At the r2SCAN level, Y diffusion via vacancies in hexagonal niobium silicide (NbSi2) (space group P6_222) (substitutional on the Nb site, paired with V_Nb) (remark: not checked against measurements; an upper bound; activation energies built on it missed their lab check) shows a migration barrier (along [001]) of 4.74 eV, a upper bound on the migration barrier (in all three dimensions) of 4.98 eV and a top of the highest hop in which the guest moves (above the lowest guest-vacancy pair) of 3.90 eV.

According to DD-r²SCAN, V_O–Ba_Hf in monoclinic HfO2 (O site with Hf coordination number 3 and average bond distance 2.08 Å, supercell moment 0 μB for charge -2, 1 μB for charge -3) (remark: a lower electronic state was found; the host also self-traps holes; such values missed their lab check) has an emission width at 0 K (hole capture at charge -3) of 0.49 eV.

According to DD-PBE0 on HSE06 geometries, Zr on In's site next to interstitial O in bixbyite In2O3 (space group Ia-3) (charge 0, spin 1/2, on the In site with 6 O at a mean 2.19 Å, about C1 symmetry, nucleus: O with 3 In at 2.11 to 2.23 Å and 1 Zr at 2.18 Å, 2.49 Å from the atom with the most spin) (remark: this charge is never the stable one) has an isotropic ¹⁷O hyperfine coupling a of -6.92 MHz, an axial ¹⁷O hyperfine coupling b (A∥ = a + 2b) of -4.43 MHz and a net spin on the atom (in its Voronoi cell) of 0.023 electrons.

At the TASK on r²SCAN geometries level, cubic ZnS (F-43m) with a 6.25% I fraction on the S sublattice (1.6×10²¹ cm⁻³) (neutral dopants arranged periodically, fixed undoped r2SCAN cell, without spin-orbit interaction) (remark: the same calculation in HSE06 missed its lab check) shows a rise of the absorption edge (undoped host with as many electrons in rigid bands) of 1.102 eV, an optical effective mass (undoped host with as many electrons in rigid bands) of 0.498 m_e and a unscreened plasma energy (undoped host with as many electrons in rigid bands) of 2.10 eV.

According to r2SCAN, Co on C's site at the 90° Shockley partial in cubic C (space group Fd-3m) (Burgers vector 1/6⟨112⟩, line along ⟨110⟩, glide plane (111), core structure: glide set, with the double-period reconstruction, one defect per 10.1 Å of line) (remark: this method missed its lab check in Si) has a binding energy to the dislocation (positive if they attract, charge 0) of 2.97 eV, a binding energy to the dislocation (positive if they attract, charge +1) of 2.01 eV, a binding energy to the dislocation (positive if they attract, charge -1) of 3.72 eV and a binding energy to the dislocation (positive if they attract, charge -2) of 5.37 eV.

At the DD-r²SCAN level, B_C–Al_Si in 4H-SiC (charge-state-specific ground-state geometry) (remark: not checked against measurements) shows a transition level above valence band (0/-1) of 1.04 eV, a pressure coefficient of the transition level's height above the valence band (0/-1) of 1 meV/GPa and a pressure coefficient of the transition level's depth below the conduction band (0/-1) of 2 meV/GPa.

According to LAK on r²SCAN geometries, an O atom (bonded to 2 In and 1 Ga; 2.65 Å from the defect) at interstitial H (charge +1; as a hydroxyl; nearest metals Zn at 2.6 Å, In at 2.7 Å, In at 3.0 Å, In at 3.0 Å and In at 3.0 Å) in amorphous 2:1:1 indium-gallium-zinc oxide (remark: such values missed their lab check; a learned potential made the glass; includes a lasting rearrangement of the glass) has a quadrupole coupling C_Q of ¹⁷O of 3.51 MHz.

According to r²SCAN ΔSCF on r²SCAN+rVV10 geometries, a surface Mo atom (bonded to 10 Mo, and to S of the adsorbate; level with the adsorbate-free surface's top heavy atom) beside intact adsorbed COS on bare Mo(110) (coverage 0.89 per nm²) (remark: its lab check passed, but had no case like this; partly dissociated, with a bond stretched by over 18%; at best metastable, as a reacted form is lower) has a core-level Mo 3d5/2 binding energy (from the Fermi level, calibrated to one measured line) of 227.64 eV, a core-level Mo 3d5/2 binding-energy shift (relative to the substrate's own line) of -0.26 eV, an initial-state part of the Mo 3d5/2 shift (relative to the substrate's own line) of -0.13 eV and a final-state (screening) part of the Mo 3d5/2 shift (relative to the substrate's own line) of -0.13 eV.

At the LAK ΔSCF on r²SCAN geometries level, a Zn atom (with a share of the trapped electrons; neighbours O at 2.00, 2.06 and 2.12 Å; nearest metal Ga at 2.55 Å; 2.35 Å from the defect) at interstitial H (charge -1; as a hydroxyl; nearest metals Ga at 2.3 Å, Zn at 2.3 Å, Zn at 2.6 Å, Zn at 2.7 Å and Zn at 2.8 Å) in amorphous 1:3:6 indium-gallium-zinc oxide (remark: not checked against measurements; a learned potential made the glass; metals trap two of the electrons, and in HSE06 such forms are almost never as stable as charge +1; without the cell's charged background, about 0.2 eV higher per unit of positive charge) shows a core-level Zn 2p binding-energy shift (relative to its element's mean in the defect-free film) of 0.02 eV.

At the r²SCAN+rVV10 level, one triplet O2 molecule in GeO2 in non-crystalline form (at one cell's bottleneck, in a ring of 8 Ge and 8 O atoms, centred 1.44 Å from the nearest atom of the undisturbed glass, closest contact O to O 2.57 Å) (remark: not checked against measurements; a learned potential made the glass; bonds of the glass change; the search can miss sites where the gas takes an electron or reacts; the barrier is only a lower bound for its path) shows a barrier to permeation (highest point of the easiest path through the glass, relative to the free gas) of 1.00 eV, a barrier to diffusion (highest point of the easiest path through the glass, relative to the lowest site) of 1.35 eV and a zero-point correction to the barrier to permeation of 0.05 eV.

At the PBE0-D3(BJ)//ωB97X-D3(BJ) level, the gas-phase abstraction Ir(EtCp)(CO)2 + H → Ir(cyclo[C(CH2CH2)CHCHCHCH])(CO)2 + H2 (remark: the same calculation in ωB97M-V missed its lab check on transition metals' reaction enthalpies) shows a reaction enthalpy at 298 K of -5.7 kJ/mol.

According to PBEsol on HSE06 geometries, the point defect Al_Y in C-type Y2O3 (charge +1, spin 1/2, on the Y site with 6 O at a mean 2.28 Å, about C1 symmetry, nucleus: Y with 6 O at 2.21 to 2.35 Å, 2.32 Å from the atom with the most spin) (remark: the isotropic part lacks core polarization) has an isotropic ⁸⁹Y hyperfine coupling a of 4.42 MHz and an axial ⁸⁹Y hyperfine coupling b (A∥ = a + 2b) of -0.11 MHz.